Computed values

[DFT (LDA)] ZnCuSn2O6 (R3) (remark: doubtful: it includes the strain energy of another functional's geometry): mixing energy relative to ZnSnO3 and CuSnO3 in the R-3 structure = 8.135 meV atom⁻¹